compound	space group	functional	result
Mg3Ti2Al18	Fd-3m	DFT (r2SCAN)	mean Mg on-site force constant 44 N/m; mean Ti on-site force constant 273 N/m; mean Al on-site force constant 100 N/m
Ta3W(PO4)6	R3	r2SCAN+U	mean Ta on-site force constant 597 N/m; mean W on-site force constant 433 N/m; mean P on-site force constant 1012 N/m; mean O on-site force constant 373 N/m
kieserite-type CoSeO4·H2O	-	r2SCAN+U	mean Co on-site force constant 178 N/m; mean H on-site force constant 251 N/m; mean Se on-site force constant 932 N/m; mean O on-site force constant 324 N/m
potassium lithium manganese oxide K2LiMnO4	C2/m	r2SCAN+U	mean K on-site force constant 43 N/m; mean Li on-site force constant 73 N/m; mean Mn on-site force constant 690 N/m; mean O on-site force constant 213 N/m
ScAlCO	P63mc	DFT (r2SCAN)	mean Sc on-site force constant 216 N/m; mean Al on-site force constant 286 N/m; mean C on-site force constant 265 N/m; mean O on-site force constant 204 N/m
NaCrSeS	R3m	DFT (r2SCAN)	mean Na on-site force constant 37 N/m; mean Cr on-site force constant 168 N/m; mean Se on-site force constant 121 N/m; mean S on-site force constant 117 N/m
barium strontium rhenium oxide Ba3SrRe2O9	P63/m	DFT (r2SCAN)	mean Ba on-site force constant 78 N/m; mean Sr on-site force constant 159 N/m; mean Re on-site force constant 676 N/m; mean O on-site force constant 164 N/m
2H-copper indium oxide	P63/mmc	DFT (r2SCAN)	mean Cu on-site force constant 173 N/m; mean In on-site force constant 264 N/m; mean O on-site force constant 214 N/m
SnSiO3	P2/c	DFT (r2SCAN)	mean Sn on-site force constant 155 N/m; mean Si on-site force constant 721 N/m; mean O on-site force constant 306 N/m
PrSF	P4/nmm	DFT (r2SCAN)	mean Pr on-site force constant 156 N/m; mean S on-site force constant 113 N/m; mean F on-site force constant 80 N/m
Ti2In5 intermetallic	P4/mbm	DFT (r2SCAN)	mean Ti on-site force constant 108 N/m; mean In on-site force constant 92 N/m
La2B8O15	P2/c	DFT (r2SCAN)	mean La on-site force constant 181 N/m; mean B on-site force constant 505 N/m; mean O on-site force constant 402 N/m
Sr3WO6	R-3	DFT (r2SCAN)	mean Sr on-site force constant 137 N/m; mean W on-site force constant 574 N/m; mean O on-site force constant 185 N/m
CuAlSiSe4	I-4	DFT (r2SCAN)	mean Cu on-site force constant 61 N/m; mean Al on-site force constant 167 N/m; mean Si on-site force constant 238 N/m; mean Se on-site force constant 146 N/m
BaMn3(PO4)3	Imma	r2SCAN+U	mean Ba on-site force constant 106 N/m; mean Mn on-site force constant 188 N/m; mean P on-site force constant 966 N/m; mean O on-site force constant 317 N/m
calcium tantalum oxide Ca3Ta2O8	C2/c	DFT (r2SCAN)	mean Ca on-site force constant 146 N/m; mean Ta on-site force constant 555 N/m; mean O on-site force constant 217 N/m
TeOF2	P21	r2SCAN+rVV10	mean Te on-site force constant 434 N/m; mean O on-site force constant 264 N/m; mean F on-site force constant 106 N/m
stibivanite-2M (VSb2O5)	-	r2SCAN+U	mean V on-site force constant 572 N/m; mean Sb on-site force constant 297 N/m; mean O on-site force constant 225 N/m
Mn2Os(CN)6	P-31m	DFT (r2SCAN)	mean Mn on-site force constant 97 N/m; mean Os on-site force constant 632 N/m; mean C on-site force constant 696 N/m; mean N on-site force constant 592 N/m
CaTi(SO4)3	R3c	DFT (r2SCAN)	mean Ca on-site force constant 148 N/m; mean Ti on-site force constant 361 N/m; mean S on-site force constant 1229 N/m; mean O on-site force constant 373 N/m
gallium bismuth arsenide Ga4BiAs3	P-43m	r2SCAN+rVV10	mean Ga on-site force constant 139 N/m; mean Bi on-site force constant 178 N/m; mean As on-site force constant 160 N/m
oP10-iron tetraboride	-	DFT (r2SCAN)	mean Fe on-site force constant 289 N/m; mean B on-site force constant 263 N/m
aluminium hydride	Fd-3m	DFT (r2SCAN)	mean Al on-site force constant 238 N/m; mean H on-site force constant 92 N/m
calcium platinum aluminum oxide Ca2PtAlO6	P21/c	DFT (r2SCAN)	mean Ca on-site force constant 124 N/m; mean Pt on-site force constant 728 N/m; mean Al on-site force constant 224 N/m; mean O on-site force constant 207 N/m
potassium magnesium ruthenium hydride K2MgRuH6	P-3m1	DFT (r2SCAN)	mean K on-site force constant 30 N/m; mean Mg on-site force constant 141 N/m; mean Ru on-site force constant 441 N/m; mean H on-site force constant 72 N/m
CaMn2O4 marokite	-	r2SCAN+U	mean Ca on-site force constant 151 N/m; mean Mn on-site force constant 311 N/m; mean O on-site force constant 194 N/m
rubidium lithium zinc oxide RbLiZn2O3	P42/mnm	DFT (r2SCAN)	mean Rb on-site force constant 53 N/m; mean Li on-site force constant 101 N/m; mean Zn on-site force constant 172 N/m; mean O on-site force constant 162 N/m
EuIBr	Pnma	r2SCAN+rVV10	mean Eu on-site force constant 52 N/m; mean I on-site force constant 45 N/m; mean Br on-site force constant 60 N/m
SmTiO3Cl	C2/m	DFT (r2SCAN)	mean Sm on-site force constant 224 N/m; mean Ti on-site force constant 335 N/m; mean O on-site force constant 209 N/m; mean Cl on-site force constant 63 N/m
La2MnGaO6	P21/c	r2SCAN+U	mean La on-site force constant 180 N/m; mean Mn on-site force constant 326 N/m; mean Ga on-site force constant 265 N/m; mean O on-site force constant 164 N/m
copper manganese indium sulfide Cu2MnInS4	I-42m	DFT (r2SCAN)	mean Cu on-site force constant 75 N/m; mean Mn on-site force constant 129 N/m; mean In on-site force constant 146 N/m; mean S on-site force constant 137 N/m
hafnium zirconium nitride Hf2ZrN	Cmmm	DFT (r2SCAN)	mean Hf on-site force constant 243 N/m; mean Zr on-site force constant 142 N/m; mean N on-site force constant 213 N/m